| Compound | Case | Method | Remark | Result |
|---|---|---|---|---|
| amorphous InGaZnO$_{4}$ generated with a cooling rate of 270 K/ps | O atom (bonded to 3 In and 1 Zn; 3.21 Å from the defect) at interstitial H (charge +1; as a hydroxyl; nearest metals In at 2.6 Å, In at 2.7 Å, In at 2.8 Å, Ga at 2.8 Å and Zn at 2.9 Å) | HSE06 on r2SCAN geometries | such values missed their lab check; a learned potential made the glass; includes a lasting rearrangement of the glass | nuclear quadrupole coupling constant C_Q of ¹⁷O 2.60 MHz |
| amorphous InGaZnO_x (In/Ga/Zn molar ratio 3/1/2) | O atom (bonded to 2 Ga and 1 Zn; 3.28 Å from the defect) at an O vacancy holding one H (charge +1; as H on metal; the missing O was bonded to 2 In and 1 Ga; nearest metals In at 2.0 Å, In at 2.4 Å, Ga at 2.4 Å, Ga at 3.2 Å and Zn at 3.5 Å) | DFT-r2SCAN | not checked against measurements; a learned potential made the glass; without the cell's charged background, about 0.2 eV higher per unit of positive charge; with the core hole its sign may differ | initial-state O 1s core-level binding energy shift relative to the O average in the defect-free film 0.35 eV; defect-induced initial-state shift in the O 1s binding energy of the same atom 0.24 eV |